Computed values

## carbon solute at the Σ3[1-10](112) symmetrical tilt grain boundary in body-centered cubic tungsten, energetically preferred site, 0.74 nm² of boundary area per solute atom
DFT (r2SCAN) results
nearest W neighbour distance from the C solute: 2.04 Å
Q_Bader(C solute): -1.73 e
Voronoi volume VV of solute C: 9.4 Å^3